Formula, Case, Method, Remark, Thermochemical threshold E_th(0 K) [eV]
the gas-phase dissociative electron attachment e⁻ + Fe(allyl)2 → Fe(allyl)⁻ + allyl, -, ωB97M-V//ωB97X-D3(BJ), not checked against measurements, 2.34
gas-phase dissociative electron attachment e⁻ + MgCp(SH) → MgCp + SH⁻, -, CCSD(T)//ωB97X-D3(BJ), not checked against measurements, 1.40
reaction GaClBr2(g) + e⁻ → GaClBr⁺(g) + Br(g) + 2e⁻, -, r2SCAN-D4//ωB97X-D3(BJ), not checked against measurements, 11.60
gas-phase dissociative ionization e⁻ + Hf(OEt) → Hf + OEt⁺ (rearranged) + 2 e⁻, -, CCSD(T)//ωB97X-D3(BJ), not checked against measurements; an atom's spin-orbit lowering may be too small, 11.65
dissociation of an isolated C2F3 molecule into C2F2 and F⁻ upon capture of a free electron, parent molecule: trifluorovinyl radical, ωB97M-V//ωB97X-D3(BJ), not checked against measurements, -0.16
the gas-phase dissociative ionization e⁻ + LaCl2(OMe) → LaCl2⁺ + OCH3 + 2 e⁻, -, r2SCAN-D4//ωB97X-D3(BJ), not checked against measurements, 10.67
ion-pair production in the gas phase (e + SnH(CF3) → Sn(CF3)⁺ + H⁻ + e), -, B2GP-PLYP-D3(BJ)//ωB97X-D3(BJ), not checked against measurements, 9.68
gas-phase dissociative ionization e⁻ + TeH(NHMe) → TeH⁺ + NHMe + 2 e⁻, -, ωB97M-V//ωB97X-D3(BJ), not checked against measurements, 10.91